DFT results

At the BEEF-vdW on rescaled rev-vdW-DF2 geometries level, N_Si in RhSi(011) (MnP type, Si termination, depth 2.6 Å) (axes b < a < c, N relaxes off the site) (remark: the same calculation in rev-vdW-DF2 missed its lab check on pure metals; a whole plane shifted sideways, so it may depend on the slab's size) shows a substitution energy (N taken from gaseous NH3 minus 3/2 H2, Si returned to solid Si) of 4.69 eV and a segregation energy (from the like site 4.2 Å deep, negative if this site is favored) of 0.15 eV.

At the BEEF-vdW on rescaled rev-vdW-DF2 geometries level, Al_Ni in FM Ni(100) (site depth 5.2 Å) (remark: the same calculation in rev-vdW-DF2 missed its lab check on pure metals) shows a substitution energy (Al taken from solid Al, Ni returned to ferromagnetic solid Ni) of -1.57 eV.

According to rev-vdW-DF2, N in place of one Al atom in the top plane of the Al/Rh-terminated RhAl(110) surface (N relaxes off the site) (remark: this method missed its lab check on pure metals; metastable, as the impurity lies lower away from the site) has a substitution energy (N taken from gaseous NH3 minus 3/2 H2, Al returned to solid Al) of 4.47 eV and a segregation energy (from the like site 4.3 Å deep, negative if this site is favored) of -1.21 eV.

According to BEEF-vdW on rescaled rev-vdW-DF2 geometries, a single boron solute atom on a substitutional site 1.8 Å below the (100) surface of iridium (B relaxes off the site) (remark: the same calculation in rev-vdW-DF2 missed its lab check on pure metals; the real surface reconstructs, unlike this one) has a substitution energy (B taken from gaseous BH3 minus 3/2 H2, Ir returned to solid Ir) of -0.82 eV and a segregation energy (from the like site 3.8 Å deep, negative if this site is favored) of -1.55 eV.

At the RPBE on rescaled rev-vdW-DF2 geometries level, Ta_Zr in ZrSi2(021) (Si-terminated, site depth 1.1 Å) (axes c < a < b) (remark: the same calculation in rev-vdW-DF2 missed its lab check on pure metals) shows a substitution energy (Ta taken from solid Ta, Zr returned to solid Zr) of 0.89 eV and a segregation energy (from the like site 4.6 Å deep, negative if this site is favored) of -0.12 eV.

At the RPBE on rescaled rev-vdW-DF2 geometries level, a single phosphorus solute atom on a substitutional site 4.2 Å below the (0001) surface of ruthenium (remark: the same calculation in rev-vdW-DF2 missed its lab check on pure metals) shows a substitution energy (P taken from gaseous PH3 minus 3/2 H2, Ru returned to solid Ru) of 0.73 eV.

According to RPBE on rescaled rev-vdW-DF2 geometries, the Si-terminated IrSi(011) slab with Ni substituted at one Si site 4.5 Å below the surface (axes b < a < c) (remark: the same calculation in rev-vdW-DF2 missed its lab check on pure metals) has a substitution energy (Ni taken from ferromagnetic solid Ni, Si returned to solid Si) of 2.68 eV.

At the r2SCAN+rVV10 on rescaled rev-vdW-DF2 geometries level, a single titanium solute atom on a substitutional site 4.4 Å below the (110) surface of tungsten (remark: the same calculation in rev-vdW-DF2 missed its lab check on pure metals) shows a substitution energy (Ti taken from solid Ti, W returned to solid W) of -0.85 eV.